DFT results

compound, space group, functional, remark, result
BaPbP(111) surface, #129, DFT (r2SCAN), -, surface energy 0.43 J m-2
Ba5SrO6, C2/m, "r2SCAN, for its lowest face", -, specific surface energy 0.41 J m-2; ionisation potential (IP) of the facet 3.19 eV
RuCu2Zn5, #139, DFT (r2SCAN), the magnetic order is undecided, magnetization M 0.11 μB per atom
ordered Ga0.5Al0.5P(100) surface, #115, r2SCAN+rVV10, -, χ (semilocal DFT) 3.91 eV; semilocal ionization energy 5.74 eV